Computed values

Compound	Space group	Case	Functional	Remark	Calculated smallest direct gap [eV]
(11$\bar{2}$0) BiSb surface	R3m	4.5 Å thick film	PBE0@PBE	doubtful: the step to a band edge, which was taken from another method's bands, may not hold here	0.837